V$_3$Ti [#65] by r2SCAN meta-GGA => magnetic moment per atom 0.0 Bohr magnetons per atom
Sn$_3$Dy$_{10}$Sb$_3$ [#189] by r2SCAN+rVV10 (remark: 4f moments left out) => magnetic moment per atom 0.0 Bohr magnetons per atom
AlHg$_2$AgSe$_4$ [#82] by r2SCAN+rVV10 => magnetic moment per atom 0.0 Bohr magnetons per atom
B2 ScSb by r2SCAN meta-GGA => magnetic moment per atom 0.0 Bohr magnetons per atom
Hf7Cu10 [Cmce] by r2SCAN meta-GGA => magnetic moment per atom 0.0 Bohr magnetons per atom
Pu2Ni2Sn [P4/mbm] by r2SCAN+rVV10 => magnetic moment per atom 0.0 Bohr magnetons per atom
RhRu$_6$Ta$_5$ [#71] by DFT (PBEsol) => magnetic moment per atom 0.0 Bohr magnetons per atom
Al$_2$Sr$_3$O$_6$ [#139] by r2SCAN+rVV10 => magnetic moment per atom 0.0 Bohr magnetons per atom
Pd$_2$BaSe$_4$ [#11] by r2SCAN meta-GGA => magnetic moment per atom 0.0 Bohr magnetons per atom
Zn$_9$Pt$_2$Ba [#141] by r2SCAN meta-GGA => magnetic moment per atom 0.0 Bohr magnetons per atom
AlNiTa [#38] by r2SCAN meta-GGA (remark: the magnetic order is undecided) => magnetic moment per atom 0.0 Bohr magnetons per atom
Ga24SnSi5O48 [P2/m] by r2SCANh => magnetic moment per atom 0.0 Bohr magnetons per atom
Ge$_7$F$_{16}$ [#9] by r2SCAN meta-GGA => magnetic moment per atom 0.0 Bohr magnetons per atom
MnGe$_2$I$_6$ [#162] by r2SCAN+rVV10 => magnetic moment per atom 0.0 Bohr magnetons per atom
Cd$_2$AsCl$_2$ [#14] by r2SCAN+rVV10 => magnetic moment per atom 0.0 Bohr magnetons per atom
Ca$_5$Ge$_3$O$_{11}$ [#2] by r2SCAN+rVV10 => magnetic moment per atom 0.0 Bohr magnetons per atom
KCeGeSe4 [P21] by r2SCAN meta-GGA (remark: the magnetic order is undecided) => magnetic moment per atom 0.1 Bohr magnetons per atom
ZnHgSeS [#160] by HSE06 hybrid DFT => magnetic moment per atom 0.0 Bohr magnetons per atom
Pb$_2$CaBa$_3$O$_8$ [#6] by r2SCAN meta-GGA => magnetic moment per atom 0.0 Bohr magnetons per atom
Ru$_2$MgGd$_3$ [#123] by r2SCAN meta-GGA => magnetic moment per atom 3.6 Bohr magnetons per atom
MoNCl$_3$ [#2] by r2SCAN+D4 => magnetic moment per atom 0.0 Bohr magnetons per atom
ScAsTe [#62] by r2SCAN+D4 => magnetic moment per atom 0.0 Bohr magnetons per atom
Hf4N3 [R3m] by r2SCAN+rVV10 => magnetic moment per atom 0.1 Bohr magnetons per atom
fcc Cd by r2SCAN+rVV10 => magnetic moment per atom 0.0 Bohr magnetons per atom
CaIrSn2 [Cmcm] by r2SCAN meta-GGA => magnetic moment per atom 0.0 Bohr magnetons per atom
Al$_6$Tc [#63] by r2SCAN meta-GGA => magnetic moment per atom 0.0 Bohr magnetons per atom
Ge$_4$Te$_3$S [#31] by HSE06 hybrid DFT => magnetic moment per atom 0.0 Bohr magnetons per atom
SrCsP [#129] by r2SCAN meta-GGA => magnetic moment per atom 0.0 Bohr magnetons per atom
Co2Sn13 [P-1] by r2SCAN meta-GGA => magnetic moment per atom 0.0 Bohr magnetons per atom
In$_5$AgSe$_4$S$_4$ [#111] by r2SCAN+rVV10 => magnetic moment per atom 0.0 Bohr magnetons per atom
BiNaS$_2$ [#166] by r2SCAN meta-GGA => magnetic moment per atom 0.0 Bohr magnetons per atom
Cu$_2$Ti$_3$ [#139] by revTPSS => magnetic moment per atom 0.0 Bohr magnetons per atom